Calculated properties

formula; space group; method; Sc 3d electron count per atom (filled states); occupied Sc 3d band center relative to the Fermi level [eV]; Ni 3d electron count per atom (filled states); occupied Ni 3d band center relative to the Fermi level [eV]; Ag 4d electron count per atom (filled states); occupied Ag 4d band center relative to the Fermi level [eV]
ScNi2Ag; P4/mmm; r2SCAN; 2.0; -3.01; 8.9; -2.19; 9.7; -6.13